DFT results

At the r²SCAN+rVV10 level, the reaction Hf(NMe2)4 → C8H23HfN4* + H* (by C-H scission; Hf(NMe2)4 = tetrakis(dimethylamido)hafnium) at a full inhibitor layer of C6H6 (bound by C6H6 → C6H5* + ½ H2; 2.7 per nm²) on bare W(110) (1.48 nm² cell) shows a reacting C-H distance at the transition state of 2.36 angstrom, a reacting H-W distance at the transition state of 1.79 angstrom and a reacting C-W distance at the transition state of 3.94 angstrom. According to r²SCAN+rVV10, the reaction Hf(NMe2)4 → C8H23HfN4* + H* (by C-H scission; Hf(NMe2)4 = tetrakis(dimethylamido)hafnium) at a full inhibitor layer of acetic acid (bound by AcOH → C2H3O2* + ½ H2; 6.7 per nm²) on bare copper(111) (A = 1.48 nm² per cell) (remark: the inhibitors move aside, over an unknown barrier) has a reacting C-H distance at the transition state of 1.49 angstrom, a reacting H-Cu distance at the transition state of 2.46 angstrom and a reacting C-Cu distance at the transition state of 2.97 angstrom.